DFT results

[PET-OMat-S (machine-learned potential)] tetragonal ScRh₂CuB in P4/mmm: lowest optical phonon at the zone centre (negative if imaginary) = 42.88 cm⁻¹
[DFT (LDA)] cubic VIrSb in F4̄3m, at 2.5 GPa: lowest optical phonon at the zone centre (negative if imaginary) = 209.2 cm⁻¹
[HISS+SOC] tetragonal KMg₄Sb₃ in P4/mmm, at 2 GPa: lowest optical phonon at the zone centre (negative if imaginary) = 59.57 cm⁻¹
[PET-MAD-S 1.6 (machine-learned potential)] MgCuAl in I4mm: lowest optical phonon at the zone centre (negative if imaginary) = 194.9 cm⁻¹